Calculated properties

Crystal & Symmetry & Functional & min. optical phonon freq. at Γ (imag. as negative) [cm-1] \\
\hline
LaEuO$_{3}$ & P3m1, trigonal & MACE-MPA-0 (machine-learned potential) & 86.71 \\